| formula | symmetry | system | method | remark | result |
|---|---|---|---|---|---|
| SnO | - | two-dimensional crystal, uniaxial strain ε_yy = +4%, y in-plane and ⊥ shortest lattice vector | WC | - | hole mass (harmonic mean over directions) 0.990 m_e; energy relative to the unstrained cell 0.325 meV/atom; uniaxial stress, positive in tension 0.144 N/m |
| ordered Sc₀.₇₅In₀.₂₅N | C2/m | - | DFT (r2SCAN) | - | hole mass (harmonic mean over directions) 0.608 m_e |
| Mg₂Cd₃Sn₃O₈ | C2 | - | DFT (r2SCAN) | - | hole mass (harmonic mean over directions) 0.937 m_e |
| BaSrTi₂O₆ | I4mm | - | DFT (r2SCAN) | doubtful | hole mass (harmonic mean over directions) 1.200 m_e |
| CuSbF2Br2 | Pmn21 | - | PBEsol+D3(BJ) | - | hole mass (harmonic mean over directions) 2.022 m_e |
| Bi₃SbS₃Te₃ | R3m | +2% strain applied along the [11̄00] axis | DFT (r2SCAN) | - | hole mass (harmonic mean over directions) 0.291 m_e |
| Bi₂Ga₂Al₂S₉ | Pbam | - | mBJ | - | hole mass (harmonic mean over directions) 2.697 m_e |
| HfSn₃O₈ | I4̄2m | 2.5 GPa | optB88-vdW | - | hole mass (harmonic mean over directions) 1.685 m_e |
| CdInGaO₄ | Imma | -1.5% biaxial strain parallel to (100) | DFT (LDA) | - | hole mass (harmonic mean over directions) 1.276 m_e |
| n = 2 Ruddlesden–Popper Sr₃Ti₂O₇ | - | - | DFT (r2SCAN) | - | hole mass (harmonic mean over directions) 1.421 m_e |
| ordered MgSe₀.₂Te₀.₈ | R3m | - | DFT-PBEsol | - | hole mass (harmonic mean over directions) 0.463 m_e |
| GeZrO4 | Pmn21 | - | DFT (r2SCAN) | - | hole mass (harmonic mean over directions) 1.801 m_e |